First-principles data

magnesium vanadium oxide MgVO3 [Cmcm], start: r²SCAN / spin-polarised G0W0 from r2SCAN / margin from the conduction edge up to the lowest empty d level by G0W0 from r2SCAN 0.00 eV